Calculations on the H-decorated V_Si near the SiO2/polar-face 4H-SiC interface (0.7 Å into the 4H-SiC from interface 1, the Si face, (0001), of 4H-SiC against SiO2) with HISS (remark: one site in one model; the passivant doesn't stay bonded at the defect; the defect moves or rebonds away from this site; includes a wider rearrangement of the stack; its depth differs with its charge; the same calculation in HSE06 missed its lab check) yield an ε(+3/0) − E_VBM, 4H-SiC of 1.17 eV.